According to PBEsol, In3GaAsSb3 (space group Cm) (uniaxial [100] strain of -0.75%) has a length of lattice vector a of 14.63 Å, a b-axis length of 4.468 Å, a c-axis length of 7.765 Å, a D_calc of 5.674 g/cc, an average distance from each atom to its closest neighbor of 2.645 Å and a distance from indium to the closest atom in its first coordination shell of 2.647 Å.